Calculated properties

We ran r²SCAN ΔSCF on r²SCAN+rVV10 geometries on a C atom (in C3H6O; bonded to 3 H and C; C-C 1.51 Å) of reacted acetone (inserted into a surface Si-O bond) on amorphous SiO2 with a surface OH density of 4.1 nm⁻² (adsorption density 0.69 nm⁻²) (remark: its lab check passed, but had no case like this; one small patch, and a learned potential made the glass; the surface is metastable, as it has a lower form; other products may be lower) and found that its C 1s core ionization energy (relative to the vacuum level of the surface with no adsorbate, calibrated using one experimental peak) is 290.43 eV.